Calculated properties

r2SCAN meta-GGA run on RuWHf (space group I4mm) finished: enthalpy of formation = -0.14 eV per atom
r2SCAN meta-GGA run on Al4Fe2Zn3Te12 (space group I-42m) finished: shear elastic modulus = 19 GPa, E = 48 GPa